DFT results

amorphous SiO2 with 4.1 OH per 100 Å² of surface, reaction [C4H10O3P]* + Ru(chd)(CO)3 → [C4H10O3P]Ru(chd)(CO)2* + CO (Ru(chd)(CO)3 = tricarbonyl(1,3-cyclohexadiene)ruthenium) at a full inhibitor layer of butylphosphonic acid (bound by BuPO3H2 + OH* → PC4H10O3* + H2O; 3.4 per nm²), lateral cell area 1.45 nm², under 10 Pa of gas | transition-state theory on r²SCAN+rVV10 (remark: not checked against measurements; one patch of a glass that a learned potential made; the slab has a lower form; with estimated vibrations) | E_a,des of the gaseous product at 250 °C (Arrhenius) 0.20 eV | log10 of the pre-exponential of the product desorption step in s⁻¹ at 250 °C 13.5 | log10[k_des(product) (s⁻¹)] at 250 °C 11.5